{"formula": "Zn7S3Te2Se2", "sg": "Imm2, no. 44", "xc": "PBEsol", "effective mass of electrons [m0]": 0.11}
{"formula": "ZnAl2O4 spinel", "case": "Co substituting for Zn (Co(Zn)), 1 out of 4", "xc": "HSE06", "calculated width of the largest electronic gap close to EF [eV]": 4.870, "calculated energy of the lowest unoccupied state relative to the highest occupied state [eV]": 4.870, "total spin magnetic moment of the cell [μ_B]": 3, "maximum spin magnetic moment on a single atom [μ_B]": 2.598}
{"formula": "MgCd2Se3(100) surface", "sg": "C2/m, no. 12", "case": "11.8 Å slab", "xc": "HISS+SOC", "remark": "doubtful: it includes the strain energy of another functional's geometry", "surface energy σ [J m-2]": 0.58}
{"formula": "CoI3", "sg": "C2/m, no. 12", "case": "atomically thin sheet, 3 layers thick", "xc": "MGGAC", "calculated energy gap [eV]": 1.35}
{"formula": "CsTlTeSe2", "sg": "C2/m, no. 12", "xc": "HSE06", "calculated energy gap [eV]": 0.00}
{"formula": "CaScCuS2Te", "sg": "Cmcm", "case": "neutral Ca vacancy, 36-atom cell, from the pure elements", "xc": "PBEsol", "E_f [eV]": 3.59}
{"formula": "CaMnNiP2(100) surface", "sg": "I-4m2, no. 119", "case": "5.7 Å slab", "xc": "MACE-MPA-0 (machine-learned potential)", "surface energy σ [J m-2]": 1.37}
{"formula": "Y2Sc4InGaC2", "sg": "I4/mmm, no. 139", "xc": "PET-OMAD-S (machine-learned potential)", "average volume per atom [Å³ per atom]": 19.5}
{"formula": "TaWN", "sg": "P4/nmm", "case": "(100) surface, 7.7 Å film", "xc": "HSE06", "calculated energy gap [eV]": 0.00}
{"formula": "InSbGeTe4", "case": "sheet", "xc": "HSE06", "calculated width of the largest electronic gap close to EF [eV]": 0.776, "calculated energy of the lowest unoccupied state relative to the highest occupied state [eV]": 0.776}
{"formula": "chalcopyrite-type CuPN2", "case": "Ru substituting for Cu (Ru(Cu)), 25% Ru-doped", "xc": "r²SCAN", "a-axis length [angstrom]": 4.555, "lattice parameter c [angstrom]": 7.564, "⟨dNN⟩ (dopant site, 4-fold coordination) [angstrom]": 2.204, "change in cell volume per atom [%]": 2.468}
{"formula": "PbO2", "sg": "Pnma", "case": "Sn substituting for Pb, 1 in 8", "xc": "PBEsol", "substitution energy [eV]": -2.18}
{"formula": "Nb20LiGa15", "sg": "Amm2, no. 38", "xc": "HSE06", "density of electronic states g(E) within roughly 0.4 eV on either side of the Fermi level [states/eV per atom]": 0.384}
{"formula": "BaRh2Si2(010) surface", "sg": "P2_1/c, no. 14", "case": "13.3 Å slab", "xc": "BEEF-vdW", "density of electronic states g(E) within roughly 0.2 eV on either side of the Fermi level [states/eV per atom]": 0.428}
{"formula": "Mg2MnO3", "sg": "C2/m, no. 12", "case": "Ca substituting for Mg (Ca(Mg)), 1 out of 8", "xc": "AM05", "remark": "doubtful: it includes the strain energy of another functional's geometry", "substitution energy [eV]": -0.08}
{"formula": "YIrPtSi2(100) surface", "sg": "P4/nmm, no. 129", "case": "8.2 Å slab", "xc": "PBEsol", "density of electronic states g(E) within roughly 0.2 eV on either side of the Fermi level [states/eV per atom]": 0.542}
{"formula": "Nb3V2N5", "sg": "P-6m2", "xc": "mBEEF", "density of electronic states g(E) within roughly 0.4 eV on either side of the Fermi level [states/eV per atom]": 0.181}
{"formula": "Pb12Sn4Se4AsTe11", "sg": "R3m, no. 160", "xc": "TM", "calculated width of the largest electronic gap close to EF [eV]": 0.449, "calculated energy of the lowest unoccupied state relative to the highest occupied state [eV]": 0.000}
{"formula": "CaIrSn3(100) surface", "sg": "I4mm, no. 107", "case": "4.7 Å slab", "xc": "r²SCAN", "calculated energy gap [eV]": 0.00}
{"formula": "Al8PAs6Sb", "sg": "Pmm2, no. 25", "case": "Te substituting for Sb (Te(Sb)), 1 out of 4", "xc": "PBEsol", "remark": "doubtful", "substitution energy [eV]": 0.04}
{"formula": "LaAl3O6", "sg": "C2/c, no. 15", "xc": "HISS", "calculated minimum direct band gap [eV]": 6.708}
{"formula": "YScSe2", "sg": "P4/mmm, no. 123", "case": "Te substituting for Se (Te(Se)) (next to 2 Sc and 4 Y), 1 out of 16", "xc": "r²SCAN", "a-axis length [angstrom]": 4.010, "lattice parameter c [angstrom]": 5.650, "⟨dNN⟩ (dopant site, 6-fold coordination) [angstrom]": 2.970, "change in cell volume per atom [%]": 1.657}
{"formula": "CaNi2In2(010) surface", "sg": "C2/m, no. 12", "case": "7.9 Å slab", "xc": "PBEsol", "surface energy σ [J m-2]": 1.13}
{"formula": "TiNb3Mo5", "sg": "Imm2", "xc": "r²SCAN", "density of electronic states g(E) within roughly 0.4 eV on either side of the Fermi level [states/eV per atom]": 0.796, "mixing energy relative to Nb4Mo5 and Ti4Mo5 in the I4/mmm structure [meV/atom]": 5.481}
{"formula": "Hf2S3Se", "sg": "P2_1/m, no. 11", "case": "atomically thin sheet, 3 layers thick", "xc": "LDA", "EA [eV]": 5.43}
{"formula": "Ra2Sn", "sg": "Fm-3m", "case": "(111) surface, 9.8 Å film", "xc": "PET-MAD-S 1.6 (machine-learned potential)", "surface energy σ [J m-2]": 0.28}
{"formula": "ScAl5N6", "sg": "P3m1", "case": "neutral Al vacancy (site 3 of 5), 48-atom cell", "xc": "Hartree-Fock", "total spin magnetic moment of the cell [μ_B]": 3, "maximum spin magnetic moment on a single atom [μ_B]": 0.745}
{"formula": "V5B2Ge", "sg": "I4/mcm, no. 140", "xc": "PBEsol", "density of electronic states g(E) within roughly 0.4 eV on either side of the Fermi level [states/eV per atom]": 0.473}
{"formula": "Y2Rh3Au", "sg": "R-3m, no. 166", "xc": "HSE06", "density of electronic states g(E) within roughly 0.4 eV on either side of the Fermi level [states/eV per atom]": 0.613}
{"formula": "Mg3Y3Au2Ga", "sg": "P-62m, no. 189", "case": "neutral Au on the Y site (Au(Y)), 27-atom cell, μi = μi(pure element)", "xc": "r²SCAN", "E_f [eV]": 1.37}
{"formula": "VPO5", "sg": "P4/nmm, no. 129", "xc": "LDA (VWN)", "calculated minimum direct band gap [eV]": 1.766}
{"formula": "YPtPdIn(110) surface", "sg": "F-43m, no. 216", "case": "9.5 Å slab", "xc": "r2SCAN+SOC", "density of electronic states g(E) within roughly 0.2 eV on either side of the Fermi level [states/eV per atom]": 0.494}